Computed values

r2SCAN meta-GGA run on GaAlNP in P3m1 (remark: doubtful: it includes the strain energy of another functional's geometry) finished: energy of formation = -0.49 eV/atom
GGA-PBE run on Mg2SnSiN4 in I-4, neutral Mg_{Si}, 40 atoms/cell finished: net spin moment of the cell = 2 μB, largest spin moment on one atom = 0.211 μB
PET-OMat-S (machine-learned potential) run on SnGe4SeTe4 in Cm, neutral V_{Te} (site 4 of 4), relative to the pure elements, supercell of 30 atoms (remark: doubtful: it includes the strain energy of another functional's geometry) finished: defect formation energy = 2.12 eV
PBE+D3(BJ) run on MoWSe4 in C2/m finished: volume = 19.8 Å³/atom
MACE-MPA-0 (machine-learned potential) run on Na2Pt in Cmcm, Co_{Pt}, biaxial ε∥ = +1.5% on (10-10), doping level 1/8 finished: substitution energy = 2.21 eV
HSE06 hybrid DFT run on Zn2SSe in P3m1, (11-20) surface, 5.9 Å film finished: computed smallest direct gap = 3.530 eV
r2SCAN meta-GGA run on ordered In0.4Ga0.6N in Cm finished: lattice constant a = 5.753 Å, lattice constant b = 3.322 Å, lattice constant c = 13.82 Å
LAK run on TaMoSSe3 in P3m1 (remark: doubtful) finished: density of states within about 0.4 eV of the Fermi level = 0.326 states/eV per atom